Q: What does MEAM (force field) give for AlN (-2% uniaxial strain along [0001])?
A: The lowest optical phonon frequency at Γ (imaginary shown as negative) is 211.8 cm^-1.

Task: estimate the GGA-PBEsol result for rutile TiO2 (P42/mnm, #136) (+0.5% biaxial strain in the (001) plane) (remark: doubtful).
Answer: lowest optical phonon frequency at Γ (imaginary shown as negative) 67.40 cm^-1